## CuZrN₂ in R-3m
DFT (LDA) results
net spin moment: 0.00 μB/atom

## MnFeNi6 in Cmmm
DFT (LDA) results
net spin moment: 1.14 μB/atom

## Ni5Au3 in I4/mmm, -2% biaxial strain in the (110) plane
DFT (LDA) results
net spin moment: 0.25 μB/atom

## HoFe₂Sn₂ in I4/mmm, cell parameters taken from HoRu₂Sn₂
DFT-r2SCAN results
net spin moment: 1.84 μB/atom